DFT results

| Formula | System | Method | Remark | Critical defect concentration for a 10% drop in κL at 300 K [per cm³] | Critical defect concentration for a 50% drop in κL at 300 K [per cm³] |
|---|---|---|---|---|---|
| 4H-carborundum | substitutional Zr impurity at the C site (Zr_C), 4H polytype, quasi-cubic (k) C site, charge +2, Zr relaxed off the site, no free-carrier scattering, averaged over directions | PBEsol (partly with r2SCAN force constants) + T-matrix and Boltzmann transport | the same calculation in r2SCAN missed its lab check on dopants that give free carriers; the defect's scattering is probably a little low; from a small supercell, whose images affect the defect strongly | 1.3e+18 | 2e+19 |